First-principles data

Compound, Symmetry, Case, Theory, Remark, Local p-channel spin population (PAW-sphere projection) [electrons]
β-trisilicon tetranitride, P6₃/m, "N self-interstitial (Nᵢ), charge 0, spin 1/2, about Cs symmetry, nucleus: N with 1 N at 1.31 Å and 2 Si at 1.68 to 1.83 Å, part of the defect and with the most spin", HSE06, -, 0.292
m-hafnium dioxide, -, "Mn-for-Hf substitution (Mn_Hf), charge +2, spin 5/2, about C1 symmetry, nucleus: O with 1 Mn at 1.88 Å and 3 Hf at 2.18 to 2.31 Å, 1.88 Å from the atom with the most spin", HSE06, -, -0.032
low quartz (silicon dioxide), -, "Hf-for-Si substitution next to the O vacancy (Hf_Si–V_O), charge +1, spin 1/2, about C1 symmetry, nucleus: O with 1 Si at 1.63 Å and 1 Hf at 1.88 Å, 4.57 Å from the atom with the most spin", HSE06, this charge is never the stable one, 0.011
Si2N2O, Cmc21, "vacancy of O, charge -1, spin 1/2, about C1 symmetry, nucleus: N with 3 Si at 1.72 to 1.79 Å, 1.79 Å from the atom with the most spin", HSE06, -, 0.004
ZnO (zinc(II) oxide), -, "Sn-for-Zn substitution next to the Zn vacancy (Sn_Zn–V_Zn), charge +2, spin 1, about Cs symmetry, nucleus: O with 3 Zn at 2.00 to 2.02 Å, with the most spin, mean of 2 alike", HSE06, -, 0.693
m-zirconium oxide, -, "Fe-for-Zr substitution (Fe_Zr), charge +1, spin 5/2, about C1 symmetry, nucleus: O with 1 Fe at 1.97 Å and 3 Zr at 2.21 to 2.36 Å, 1.97 Å from the atom with the most spin", HSE06, -, -0.007
alpha-aluminium oxide, R3̄c, "Al vacancy (V_Al), charge +2, spin 3/2, about C1 symmetry, nucleus: O with 4 Al at 1.86 to 1.98 Å, 2.3 Å from the atom with the most spin", HSE06, "a lower, rearranged state exists; the state is in doubt", 0.109
ordered Hf₀.₅Zr₀.₅O₂, Pc, "O self-interstitial (Oᵢ), polar orthorhombic phase, Hf and Zr in alternate (001) planes, charge +1, spin 1/2, about C1 symmetry, nucleus: O with 1 O at 1.31 Å, 2 Zr at 2.15 to 2.22 Å and 1 Hf at 2.86 Å, part of the defect, 1.31 Å from the atom with the most spin", HSE06, this charge is never the stable one, 0.305
rutile germanium oxide, P4₂/mnm, "Ge vacancy (V_Ge), charge -3, spin 1/2, about C1 symmetry, nucleus: O with 3 Ge at 1.87 to 1.91 Å, 2.65 Å from the atom with the most spin", HSE06, -, 0.017
AlN (aluminium nitride), -, "Cl-for-N substitution (Cl_N), charge +1, spin 1/2, about Cs symmetry, nucleus: N with 4 Al at 1.85 to 1.93 Å, 1.85 Å from the atom with the most spin, mean of 2 alike", HSE06, -, 0.028
β-gallia, -, "As-for-O substitution (As_O), charge +2, spin 1/2, on the O site with 3 Ga at a mean 1.91 Å, about C1 symmetry, nucleus: O with 3 Ga at 1.86 to 1.96 Å, 2.66 Å from the atom with the most spin", HSE06, this charge is never the stable one, 0.058
anatase TiO2, I41/amd, "Al on Ti's site next to a vacancy of O, charge +2, spin 1/2, about C1 symmetry, nucleus: O with 3 Ti at 1.93 to 1.99 Å, 2.71 Å from the atom with the most spin", HSE06, the defect's images may have set the spin's place, 0.034
InGaZnO₄ (indium gallium zinc oxide), P2/m, "Zn-on-Ga antisite defect next to a Zn-on-Ga antisite defect (Zn_Ga–Zn_Ga), Ga and Zn ordered in rows, charge +1, spin 3/2, about Cs symmetry, nucleus: O with 3 Zn at 2.00 to 2.01 Å, with the most spin", HSE06, -, 0.674
4H-carborundum, -, "N-for-C substitution next to interstitial H (N_C–Hᵢ), 4H polytype, charge +1, spin 1/2, on the quasi-cubic site of C, about Cs symmetry, nucleus: N with 4 Si at 1.89 to 1.92 Å, part of the defect, 2.3 Å from the atom with the most spin", HSE06, this charge is never the stable one, 0.013
bixbyite In2O3, Ia-3, "F on O's site next to Mg on In's site, charge +1, spin 1/2, on the In site with 6 O at a mean 2.18 Å, about C1 symmetry, nucleus: O with 2 In at 2.19 to 2.29 Å and 1 Mg at 2.22 Å, with the most spin", HSE06, -, 0.651
wurtzite GaN, P63mc, "Pt on Ga's site, charge 0, spin 3/2, about C3v symmetry, nucleus: N with 3 Ga at 1.93 to 1.94 Å and 1 Pt at 2.10 Å, 2.1 Å from the atom with the most spin, mean of 4 alike", HSE06, -, 0.185